Calculated properties

Ga4TeSeS2 (#156) was studied in PBE+D3, where its calculated smallest direct gap equals 0.397 eV.